Relaxed structures from a DFT study of a free-standing 0.76 nm diameter [2-1-10] nanowire of Pd2Al3 (P-3m1); 12 atoms per repeat

They can include metastable forms, forms that only their symmetry keeps from distorting, and reference structures, such as a clean host or a free molecule. Many lattices were held, and may come from another functional.

A wire (7 Al and 5 Pd atoms), relaxed in PBEsol:
12
Lattice="4.2184 0 0 0 19.2 0 0 -9.6 16.6277" pbc="T F F"
Al 2.129 5.209 5.434
Al 0.005 6.478 6.83
Al 2.103 2.665 6.932
Pd 4.212 1.73 7.823
Pd 2.106 5.16 7.835
Pd 0.006 8.641 7.889
Al 4.215 4.026 8.619
Al 2.114 7.644 8.705
Pd 0.001 6.366 9.475
Pd 2.107 2.746 9.556
Al 4.217 1.818 10.32
Al 2.11 5.117 10.349

A wire (7 Al and 5 Pd atoms), relaxed in PBEsol:
12
Lattice="4.2184 0 0 0 19.2 0 0 -9.6 16.6277" pbc="T F F"
Al 2.109 5.886 5.334
Al 0 6.478 6.856
Al 2.109 2.471 7.103
Pd 2.109 4.996 7.598
Pd 0 8.622 7.936
Pd 0 1.561 8.014
Al 0 3.951 8.487
Al 2.109 7.579 8.698
Pd 0 6.271 9.389
Pd 2.109 2.725 9.635
Al 2.109 5.113 10.209
Al 0 1.947 10.508

A wire (7 Al and 5 Pd atoms), relaxed in r2SCAN:
12
Lattice="4.2184 0 0 0 19.2 0 0 -9.6 16.6277" pbc="T F F"
Al 2.109 5.927 5.361
Al 0 6.511 6.856
Al 2.109 2.46 7.129
Pd 2.109 4.986 7.59
Pd 0 8.657 7.933
Pd 0 1.527 8.015
Al 0 3.927 8.467
Al 2.109 7.59 8.674
Pd 0 6.265 9.372
Pd 2.109 2.714 9.671
Al 2.109 5.11 10.189
Al 0 1.927 10.509
